Simulation summary

ZrRhAg$_{2}$ (I4/mmm) by SG4 => theoretical band-gap energy 0.0 eV
RuNiSi (P3m1), Zn substitutional on Ni (next to 3 Ni, 6 Ru and 5 Si), 1/12 substitution by DFT-r2SCAN => density of states N(E) averaged over approximately E$_{F}$ ± 0.4 eV 0.559 states/eV per atom
Al$_{2}$S$_{2}$Te (C2/m) by rev-vdW-DF2 => cell volume per atom 23 Å³ per atom
Ba2SiSe4 (Ama2), neutral Ba vacancy (8-fold site), 28-atom cell by GAM (remark: doubtful: the moment doesn't fit the electron count, so bands are partly filled on this k-mesh) => theoretical largest energy gap near the Fermi level 2.438 eV, theoretical highest occupied to lowest unoccupied eigenvalue gap 0.000 eV